Simulation summary

Within PBE+D3(BJ), BiSb$_3$Te$_6$ [#160] (+1.5% biaxial strain parallel to (0001), zero out-of-plane strain) is found to have a mean distance to the nearest neighbour of 3.069 Å, a shortest distance from Bi to its first shell of neighbours of 3.077 Å and a longest distance from Bi to its first shell of neighbours of 3.252 Å.
OsSbS [#14] (same cell size and shape as FeSbS) was studied in revTPSS, where its calculated band gap equals 1.4 eV. When unstrained OsSbS (P21/c) is measured, the band gap is 1.2 eV (thermal gap, from data above 700 K, resistivity vs temperature).